With r²SCAN+rVV10, we obtain for the reaction Si-O + HBr → Si-Br + H-O of one molecule with one Si-O bond in a-HfSiO4 (at one 1.61 Å bond chosen for a low-energy saddle point, where the Si under attack has 4 O neighbours and the leaving O has 1 Si and 1 Hf, its other bond lying at 109° to this one) (remark: a learned potential made the glass; other bonds change too; the molecule is no longer intact at the start) a zero-point shift in the energy of the molecular precursor state at the bond (free gas and empty glass as reference) of 0.13 eV.